Calculated properties

With r2SCAN ΔSCF on r2SCAN+rVV10 geometries, we obtain for a Si atom (bonded to 3 H and N) of intact adsorbed SiH3(NiPr2) on OH-terminated amorphous HfO₂ (6.7 OH nm⁻²) (coverage 0.84 per nm²) (remark: not checked against measurements; one small patch, and a learned potential made the glass) a Si 2p3/2 CLS (reference: Si bonded to 3 H and N in SiH₃(NiPr₂) gas) of -0.76 eV, an initial-state part of the Si 2p3/2 shift (relative to Si bonded to 3 H and N in gaseous SiH3(NiPr2)) of 0.57 eV and a final-state (screening) part of the Si 2p3/2 shift (relative to Si bonded to 3 H and N in gaseous SiH3(NiPr2)) of -1.33 eV. With harmonic transition-state theory on rev-vdW-DF2, we obtain for the reaction MoH2(Cp)* → MoH2* + (Cp)* on Si-terminated tetragonal MoSi2(112) (remark: this method missed its lab check on barriers; the surface itself rearranges; a much lower path may exist; the saddle is mainly another motion than the bond's breaking) a lg(k_rev/s⁻¹) at 300 °C, site-normalised, unit coverages of 5.8. With r2SCAN-D4//ωB97X-D3(BJ), we obtain for the gas-phase dissociative electron attachment e⁻ + TeH(NEtMe) → Te(NEtMe)⁻ + H (remark: not checked against measurements) a thermodynamic threshold (T = 0 K) of 0.85 eV. Calculations on HfCl4 adsorbed on a full inhibitor layer of acetic acid (bound by AcOH → C2H3O2* + H*; 3.2 per nm²), less one molecule per cell, on clean C54-TiSi₂(001) (1.57 nm² cell) with rev-vdW-DF2//r2SCAN+rVV10 (remark: not checked against measurements; the slab has a lower form) yield a non-dissociative adsorption energy (negative if bound) of -2.23 eV. Calculations on TiN in Fm-3m (in shear on (110) along [001], other stresses relaxed) with DFT (PBEsol) (remark: the same calculation in r2SCAN missed its lab check; in r2SCAN an instability sets in before the peak) yield an ideal shear strength τ_max (first peak of true stress vs. strain) of 61.1 GPa. Calculations on an O vacancy with added F near the interface of amorphous SiO2 on amorphous InGaZnO4 (model 2) (1.2 Å into the amorphous InGaZnO4 from interface 1) with HISS (remark: one site in one model; the defect moves or rebonds away from this site; a nearby site is lower; a lower structure may be missing; not checked against measurements) yield an E_bind of F (isolated-atom reference, positive = stable against loss of the atom), EF at the amorphous InGaZnO₄ VBM of 1.82 eV and an energy gain on capture of a free F atom (positive if bound), Fermi level at the centre of the a-InGaZnO₄ gap of 3.60 eV. Calculations on a full inhibitor layer of butylphosphonic acid (bound by BuPO3H2 → PC4H10O3* + ½ H2) on bare Cu(111) (1.48 nm² cell, 5.4 molecules per nm²) with r2SCAN+rVV10 (remark: this method missed its lab check on layers' densities and losses) yield a mean energy of reaction per molecule of -1.73 eV and a reaction energy of putting back the most weakly held molecule of -1.76 eV. Calculations on the reaction EtSH → SEt* + H* (by S-H scission, opening one of the surface's Si-O bonds; EtSH = ethanethiol) on SiOCH model surface of methylated a-SiO₂ (2.8 Si-CH₃/nm², 1.4 OH/nm²) (1.45 nm² cell) with optB88-vdW//r2SCAN+rVV10 (remark: not checked against measurements; one patch of a glass that a learned potential made; the slab may have a lower form) yield a reaction energy before product desorption, relative to the separated reactants of -0.33 eV. With LAK on r2SCAN geometries, we obtain for an O atom (bonded to 4 In; 3.15 Å from the defect) at interstitial H (charge +1; as a hydroxyl; nearest metals Zn at 2.4 Å, Zn at 2.6 Å, Zn at 2.6 Å, In at 2.7 Å and In at 2.8 Å) in indium zinc oxide (amorphous, 1 In per 2 Zn) (remark: such values missed their lab check; a learned potential made the glass) a ¹⁷O quadrupole coupling constant (C_Q) of 4.46 MHz. With r2SCAN+rVV10 with HSE06 band edges, we obtain for an interstitial H atom in hexagonal BN a zero-phonon line for electron capture in charge state 0 of 2.92 eV, a Franck–Condon shift for electron capture at charge 0 of 1.00 eV, an average phonon energy for electron capture in charge state 0 of 141 meV, a S (Huang–Rhys, lower bound) for e⁻ capture at q = 0 of 7.1, a classical barrier for electron capture by multiphonon emission at a center of charge 0 of 0.93 eV and a 300 K emission peak width (FWHM) for capture of a CBM electron by the 0 charge state of 0.89 eV. Calculations on single Ru atom on unsupported graphene with a six-carbon hole (one ring) functionalized with F, one per rim atom on all 6 rim atoms (at the transition state for passing through) with r2SCAN+rVV10 (remark: the highest hop lies on one face, not in the crossing) yield a d⊥ from the sheet mid-plane of 1.81 angstrom, a net atomic charge of Ru from Bader analysis of 0.73 e, a Hirshfeld magnetic moment of Ru of 2.15 μ_B, a total magnetisation of 2 μ_B, a shortest Ru-C distance of 1.99 angstrom and a shortest Ru-F distance of 2.10 angstrom. With HSE06 hybrid DFT, we obtain for polar orthorhombic (Pca21) ZrO2 with Lu on 3.12% of the cation sites and Ta on 3.12% of the cation sites (stress-free, one quasi-random Zr30LuTaO64 cell) (remark: not checked against measurements) a theoretical band-gap energy (counting any defect levels) of 5.31 eV. Calculations on Mg on Al's site in α-Al2O3 in R-3c (charge 0, spin 1/2, about C1 symmetry, nucleus: O with 4 Al at 1.88 to 2.04 Å, 2.46 Å from the atom with the most spin) with HSE06 hybrid DFT yield a principal component of A(¹⁷O) with the smallest absolute value of 7.83 MHz, an oxygen-17 hyperfine interaction tensor eigenvalue with the middle absolute value of 7.94 MHz, a ¹⁷O A-tensor eigenvalue of largest magnitude of -83.5 MHz and a core-polarization contribution to the ¹⁷O isotropic hyperfine coupling constant of 25.4 MHz. Calculations on missing N atom near the interface of a Si₃N₄ film on Si(001) (4.3 Å into the amorphous Si3N4 from interface 2, at a site bonded to 3 Si) with TASK (remark: one site in one model; one charge is only metastable; the same calculation in HSE06 missed its lab check) yield an energy of the 0/-1 charge transition level above the valence-band maximum of silicon of 1.32 eV. Calculations on adsorbed atomic silicon on Si-terminated CoSi₂(111) (1.12 nm² cell) with rev-vdW-DF2 (remark: not checked against measurements; at best metastable in rev-vdW-DF2; lies above a mixture of thinner and denser layers in rev-vdW-DF2) yield a mean energy of formation per adsorbate from SiH₄(g) and H₂(g) at 17.0 per nm² of -0.19 eV and a mean energy of formation per adsorbate from SiH₄(g) and H₂(g) at 18.8 per nm² of 0.04 eV. With ωB97M-V/C-PCM//B3LYP-D4, we obtain for the aqueous cleavage of the Si-C bond of Si(OH)3-CH2SiH3 (a cluster model of SiC or SiCO) by OH⁻ with N(CH3)4⁺ (3 further explicit waters, etchant at 1 mol/L, its parts already together, associative path) (remark: this method missed its lab check) a Δ‡G at 25 °C (greatest increase from the reactants or any preceding local minimum) of 102.0 kJ/mol and a log10 of the reaction rate per bond in 1/s from the Eyring equation at 25 °C with the preassociated etchant complex at 1 M of -5.1.